Calculated properties

Formula, Functional, Remark, "Intrinsic activation energy of the surface step, from the adsorbed reactant [eV]"
CF2C(O)CC(CF3)O* → CF3C(O)CC(CF)O* + F* on the Al-terminated θ-CuAl2(001) surface, RPBE//rev-vdW-DF2, the surface itself rearranges, 0.38